Within hybrid DFT (HSE06), the neutral point defect V_Cl (site 1 of 2) in potassium yttrium indium chloride KYIn2Cl6 (R3) (calculated in a cell of 30 atoms) is found to have a calculated largest eigenvalue gap in the neighborhood of the Fermi level of 2.535 eV, a calculated ε(lowest unoccupied) − ε(highest occupied) of 1.022 eV, a net spin magnetic moment per cell of 1 Bohr magnetons and a largest on-site spin moment of 0.121 Bohr magnetons.

Within DFT (PBEsol), the B2 ScPt(110) surface (Pm-3m) (13.8 Å slab) is found to have a surface formation energy of 1.3 J/m^2.

Within HSE12s, a free-standing 2D crystal of RhTeBr (P21/m) (1 ML) is found to have a VBM depth below vacuum of 6.6 eV.

YRhZnCd3 (R3m) was studied in DFT (r2SCAN), where its G_VRH equals 43.56 GPa, its polycrystalline Young's modulus (Hill) equals 113.8 GPa, its highest phonon frequency at q = 0 for the cell used in the calculation equals 269.0 cm^-1, its ΔH_mix relative to YRhZn4 (F-43m) and YRhCd4 (F-43m) equals 28.92 meV atom⁻¹ and its Poisson's ratio (Voigt–Reuss–Hill average) equals 0.307.

Within hybrid DFT (HSE06), the point defect N_C (site 6 of 6) in Si2C3 (Cm) (substitution level 1/30) is found to have a calculated largest eigenvalue gap in the neighborhood of the Fermi level of 1.240 eV, a calculated ε(lowest unoccupied) − ε(highest occupied) of 1.240 eV, a net spin magnetic moment per cell of 1 Bohr magnetons and a largest on-site spin moment of 0.352 Bohr magnetons.

Within DFT (r2SCAN), Ag substituting for Mg in AlB2-type MgB2 (P6/mmm) (1 in 24) (remark: doubtful) is found to have a substitution energy of 2.2 eV.

Within hybrid DFT (HSE06), intermetallic Hf6RuAl2 (P-62m) is found to have an electronic DOS in a window of about ±0.4 eV centered on the Fermi energy of 0.717 states/eV per atom.

intermetallic Ca2ScCu9 (C2/m) was studied in MACE-MPA-0 (machine-learned potential), where its lowest zone-centre optic mode frequency (negative when imaginary) equals 72.60 cm^-1.

Within DFT (r2SCAN), the (110) surface of RuIrO4 (I41md) (11.2 Å film) is found to have a surface formation energy of 2.1 J/m^2.

Within MACE-MPA-0 (machine-learned potential), the intermetallic SrY2Ni4Ga2(010) surface (C2/m) (8.1 Å slab) is found to have a surface formation energy of 1.2 J/m^2.

intermetallic VZn8 (I4/mmm) was studied in hybrid DFT (HSE06), where its average volume per atom equals 15 Å^3/atom.

Within hybrid DFT (HSE06), the intermetallic Au4InGa2(10-11) surface (R-3m) (3.6 Å slab) is found to have a calculated bandgap energy of 0.0 eV.